Calculated properties

* cubic Nb3Au(100)/monoclinic La2SiO5(100) junction: r2SCAN+rVV10 (remark: this method failed a lab check: work of separation) work of separation 1.96 J/m²
* hexagonal Tc(10-11)/cubic LaAlO3(110) junction: r2SCAN+rVV10 (remark: this method failed a lab check: work of separation) work of separation 1.89 J/m²